Simulation summary

ScPTe [P4/nmm, tetragonal]; HSE06; formation enthalpy: -1.1 eV per atom
Sn3GeO8 [C222, orthorhombic]; HSE06; formation enthalpy: -1.6 eV per atom
BaSr3O3 [Imm2]; HSE06; formation enthalpy: -2.2 eV per atom
HfS [P63/mmc, hexagonal]; RPA@PBEsol (remark: doubtful: it includes the strain energy of another functional's geometry); formation enthalpy: -1.5 eV per atom
AuPt2CoGe2 [P-6m2, hexagonal]; HSE06 (remark: doubtful: it includes the strain energy of another functional's geometry); formation enthalpy: 0.1 eV per atom
Au3Ge [Imm2, orthorhombic]; rMS-RPBEl; formation enthalpy: 0.0 eV per atom
CaAs4 [P21/c, monoclinic]; PET-OMAD-S+D3(BJ) (machine-learned potential); formation enthalpy: -0.3 eV per atom
Ag2Hg2TiS4 [I-42m, tetragonal]; PET-OMat-S (machine-learned potential); formation enthalpy: -0.3 eV per atom
MoNb2Se3Te3 [P3m1, trigonal]; r2SCAN+rVV10; formation enthalpy: -0.6 eV per atom
LuScH4F2 [I4/mmm, tetragonal]; PBEsol; formation enthalpy: -1.4 eV per atom
Sr2AuO2I [R-3m, rhombohedral]; PBEsol (remark: doubtful: two programs disagree under PBEsol); formation enthalpy: -2.0 eV per atom
Pb5S2SeTe2 [R-3m, rhombohedral]; PET-MAD-S 1.6 (machine-learned potential); formation enthalpy: -0.6 eV per atom